Simulation summary

C4H12AuN2O6 (C2/c) by rVV10 -> average Au-site bond length (4 nearest neighbors) 2.308 Å
Au2HgSnSSe3 (No. 8), lattice parameters set to Ag2HgSnSSe3 values by PBEsol -> average Au-site bond length (4 nearest neighbors) 2.587 Å